Simulation summary

| Crystal | Symmetry | System | Functional | Remark | Result |
|---|---|---|---|---|---|
| AuGaS2 | R-3m | - | PBEsol | - | lowest optical phonon frequency at Γ (imaginary shown as negative) 67.58 cm⁻¹ |
| Al4 Co3 Mn1(110) surface | No. 123 | 4.0 Å thick film | HSEsol | - | calculated band gap 0.00 eV |
| Ag1 B1 C4 N3 P1 | No. 160 | - | r2SCAN | - | mean atomic volume 20.3 Å^3/atom |
| Co1 Rh1 Si2 Sr1(100) surface | No. 119 | 8.0 Å thick film | LDA | doubtful: it includes the strain energy of another functional's geometry | surface energy γ 1.65 J/m² |
| B6 Hf1 V2(10-10) surface | No. 191 | 4.6 Å thick film | r2SCAN | - | average nearest-neighbour interatomic distance 1.941 angstrom; separation of the film's two opposite outermost atomic planes 3.081 angstrom; shortest interatomic distance d_min 1.692 angstrom |
| ordered GaP0.5As0.5(0001) surface | No. 166 | 13.0 Å thick film | PBEsol | - | workfunction 4.14 eV |
| Rb2TeCl6 | I4/m | (101) surface, 5.9 Å film | PET-MAD-S 1.6+D3(BJ) (machine-learned potential) | - | surface energy γ 0.15 J/m² |
| Au4 Pd2 Ti1(100) surface | No. 12 | 9.0 Å thick film | mBEEF | - | workfunction 5.03 eV |